At the LAK on r²SCAN geometries level, a Ga atom (bonded to 4 O at 1.83 to 1.87 Å) (the higher in coupling of 2 such) in underdense amorphous InGaZnO4 of density 4.75 g/cm³ (defect-free, melt-quenched sample 6) (remark: such values missed their lab check; a learned potential made the glass) shows a C_Q(⁷¹Ga) of 17.0 MHz.